C10H13ClN4O (No. 9) was studied in r2SCAN+rVV10 shifted to the HSE06 gap, where its direct absorption edge (α = 1 μm⁻¹) equals 4.06 eV, its calculated offset of the absorption onset above the band gap equals 0.04 eV, its direct absorption edge (α = 10 μm⁻¹) equals 4.07 eV, its direct optical absorption coefficient α at λ = 589 nm equals 0.00 per μm and its ideal solar cell efficiency for a 0.5 μm thick absorber with direct absorption only equals 0.0 %. Within r2SCAN shifted to the HSE06 gap, K2LiAlH6 (No. 166) is found to have a direct absorption edge (α = 1 μm⁻¹) of 4.79 eV, a calculated offset of the absorption onset above the band gap of 1.09 eV, a direct absorption edge (α = 10 μm⁻¹) of 5.90 eV, a direct optical absorption coefficient α at λ = 589 nm of 0.00 per μm and an ideal solar cell efficiency for a 0.5 μm thick absorber with direct absorption only of 0.0 %. Within r2SCAN+rVV10 shifted to the HSE06 gap, C18H15BrF3NO (P1) is found to have a direct absorption edge (α = 1 μm⁻¹) of 4.54 eV, a calculated offset of the absorption onset above the band gap of 0.02 eV, a direct absorption edge (α = 10 μm⁻¹) of 4.76 eV, a direct optical absorption coefficient α at λ = 589 nm of 0.00 per μm and an ideal solar cell efficiency for a 0.5 μm thick absorber with direct absorption only of 0.0 %. Within r2SCAN shifted to the HSE06 gap, AcBeGaO4 (No. 82) is found to have a direct absorption edge (α = 1 μm⁻¹) of 5.48 eV, a calculated offset of the absorption onset above the band gap of 0.14 eV, a direct absorption edge (α = 10 μm⁻¹) of 6.61 eV, a direct optical absorption coefficient α at λ = 589 nm of 0.00 per μm and an ideal solar cell efficiency for a 0.5 μm thick absorber with direct absorption only of 0.0 %. Within r2SCAN+rVV10 shifted to the HSE06 gap, Ni(IO3)2·4H2O (No. 14) is found to have a direct absorption edge (α = 1 μm⁻¹) of 5.31 eV, a calculated offset of the absorption onset above the band gap of 0.38 eV, a direct absorption edge (α = 10 μm⁻¹) of 5.89 eV, a direct optical absorption coefficient α at λ = 589 nm of 0.00 per μm and an ideal solar cell efficiency for a 0.5 μm thick absorber with direct absorption only of 0.0 %. C6H12O2N2 (No. 2) was studied in r2SCAN+rVV10 shifted to the HSE06 gap, where its direct absorption edge (α = 1 μm⁻¹) equals 6.25 eV, its calculated offset of the absorption onset above the band gap equals 0.24 eV, its direct absorption edge (α = 10 μm⁻¹) equals 6.64 eV, its direct optical absorption coefficient α at λ = 589 nm equals 0.00 per μm and its ideal solar cell efficiency for a 0.5 μm thick absorber with direct absorption only equals 0.0 %. Rb3CeAc2S6 (No. 12) was studied in r2SCAN+rVV10 shifted to the HSE06 gap, where its direct absorption edge (α = 1 μm⁻¹) equals 3.27 eV, its calculated offset of the absorption onset above the band gap equals 0.03 eV, its direct absorption edge (α = 10 μm⁻¹) equals 5.43 eV, its direct optical absorption coefficient α at λ = 589 nm equals 0.00 per μm and its ideal solar cell efficiency for a 0.5 μm thick absorber with direct absorption only equals 1.1 %. Within r2SCAN shifted to the HSE06 gap, BaGeO3 (No. 15) is found to have a direct absorption edge (α = 1 μm⁻¹) of 5.63 eV, a calculated offset of the absorption onset above the band gap of 0.48 eV, a direct absorption edge (α = 10 μm⁻¹) of 6.40 eV, a direct optical absorption coefficient α at λ = 589 nm of 0.00 per μm and an ideal solar cell efficiency for a 0.5 μm thick absorber with direct absorption only of 0.0 %. Within r2SCAN shifted to the HSE06 gap with spin–orbit coupling, Cs4La3BiS8 (R-3m) is found to have a direct absorption edge (α = 1 μm⁻¹) of 3.05 eV, a calculated offset of the absorption onset above the band gap of 0.23 eV, a direct absorption edge (α = 10 μm⁻¹) of 3.15 eV, a direct optical absorption coefficient α at λ = 589 nm of 0.00 per μm and an ideal solar cell efficiency for a 0.5 μm thick absorber with direct absorption only of 3.6 %. RbPbAsO4 (P21/m) was studied in r2SCAN shifted to the HSE06 gap, where its direct absorption edge (α = 1 μm⁻¹) equals 4.65 eV, its calculated offset of the absorption onset above the band gap equals 0.00 eV, its direct absorption edge (α = 10 μm⁻¹) equals 5.23 eV, its direct optical absorption coefficient α at λ = 589 nm equals 0.00 per μm and its ideal solar cell efficiency for a 0.5 μm thick absorber with direct absorption only equals 0.0 %. C16H17F3N2O2 (No. 2) was studied in r2SCAN+rVV10 shifted to the HSE06 gap, where its direct absorption edge (α = 1 μm⁻¹) equals 3.38 eV, its calculated offset of the absorption onset above the band gap equals 0.02 eV, its direct absorption edge (α = 10 μm⁻¹) equals 3.39 eV, its direct optical absorption coefficient α at λ = 589 nm equals 0.00 per μm and its ideal solar cell efficiency for a 0.5 μm thick absorber with direct absorption only equals 1.3 %. Within r2SCAN shifted to the HSE06 gap, Cd2SiO4 (No. 70) is found to have a direct absorption edge (α = 1 μm⁻¹) of 4.07 eV, a calculated offset of the absorption onset above the band gap of 0.86 eV, a direct absorption edge (α = 10 μm⁻¹) of 4.95 eV, a direct optical absorption coefficient α at λ = 589 nm of 0.00 per μm and an ideal solar cell efficiency for a 0.5 μm thick absorber with direct absorption only of 0.2 %. Within r2SCAN shifted to the HSE06 gap, SrSiTeO6 (No. 149) is found to have a direct absorption edge (α = 1 μm⁻¹) of 5.72 eV, a calculated offset of the absorption onset above the band gap of 0.30 eV, a direct absorption edge (α = 10 μm⁻¹) of 6.11 eV, a direct optical absorption coefficient α at λ = 589 nm of 0.00 per μm and an ideal solar cell efficiency for a 0.5 μm thick absorber with direct absorption only of 0.0 %. Within r2SCAN shifted to the HSE06 gap, EuBi(PO4)2 (No. 119) is found to have a direct absorption edge (α = 1 μm⁻¹) of 2.85 eV, a calculated offset of the absorption onset above the band gap of 0.05 eV, a direct absorption edge (α = 10 μm⁻¹) of 3.01 eV, a direct optical absorption coefficient α at λ = 589 nm of 0.00 per μm and an ideal solar cell efficiency for a 0.5 μm thick absorber with direct absorption only of 6.2 %. Na4Nd3TmS8 (No. 166) was studied in r2SCAN shifted to the HSE06 gap (remark: 4f levels left out), where its direct absorption edge (α = 1 μm⁻¹) equals 3.65 eV, its calculated offset of the absorption onset above the band gap equals 0.61 eV, its direct absorption edge (α = 10 μm⁻¹) equals 3.79 eV, its direct optical absorption coefficient α at λ = 589 nm equals 0.00 per μm and its ideal solar cell efficiency for a 0.5 μm thick absorber with direct absorption only equals 1.0 %. MgCl2·H2O (No. 62) was studied in r2SCAN+rVV10 shifted to the HSE06 gap, where its direct absorption edge (α = 1 μm⁻¹) equals 7.13 eV, its calculated offset of the absorption onset above the band gap equals 0.06 eV, its direct absorption edge (α = 10 μm⁻¹) equals 7.80 eV, its direct optical absorption coefficient α at λ = 589 nm equals 0.00 per μm and its ideal solar cell efficiency for a 0.5 μm thick absorber with direct absorption only equals 0.0 %.